First-principles data

Q: What does r2SCAN+rVV10 give for a Pca2_1 ZrO2 (001) slab in vacuum (6 cation layers) (polar axis along c, under +1.5% biaxial strain, clean surfaces labeled by the as-cut polarization) (remark: not checked against measurements; the film left that phase as it relaxed, and what it became depends on the search)?
A: The excess stress per face along the cell's 5.14 Å edge (positive if tensile) is -0.29 N/m, the excess stress per face perpendicular to the cell's 5.14 Å edge (positive if tensile) is 3.51 N/m and the magnitude of the shear excess stress per face along the cell's 5.14 Å edge is 5.15 N/m.